First-principles data

When a 2D sheet of Al1 Ga1 Mn1 S4 is calculated with PBEsol, the net moment is 0.63 μB/atom. We ran PBE+D3(BJ) on Br4 Cu1 In1 (C2/m, no. 12) (P = 2 GPa) (remark: doubtful) and found that its hole mass (harmonic mean over directions) is 1.652 m_e. When Cu6 Fe1 Ge1 S8 (F-43m, no. 216) ((001) in-plane biaxial strain of -0.8%) is calculated with PBEsol, the density is 4.598 g/cm³, the mean distance to the nearest neighbour is 2.222 Å, the shortest distance from Fe to its first shell of neighbours is 2.174 Å, the longest distance from Fe to its first shell of neighbours is 2.174 Å and the strain normal to the (001) plane is 1.137 %. When Ga1 N4 Sc2 Y1 (C2/m, no. 12) is calculated with r2SCAN, the hole mass (harmonic mean over directions) is 0.329 m_e. We ran LDA on a sheet of Cd2AsI (remark: without LO-TO splitting) and found that its top optical phonon is 231 cm-1. We ran PBE+D3(BJ) on Se2 Zr1 (P-3m1, no. 164) and found that its shear modulus (Hill average) is 26.28 GPa, its Young's modulus (Hill average) is 63.25 GPa, its elastic constant C11 is 109.4 GPa, its elastic constant C12 is 21.54 GPa, its elastic constant C13 is 9.31 GPa and its elastic constant C33 is 48.59 GPa. When Fe1 Mn1 Ni6 (P4/mmm, no. 123) is calculated with PET-OMat-S (machine-learned potential), the volume is 11.2 Å³/atom. When Zn2SnGeO6 (R3) (-1.2% biaxial strain in the (0001) plane) is calculated with GLLB-SC, the calculated band gap is 4.25 eV.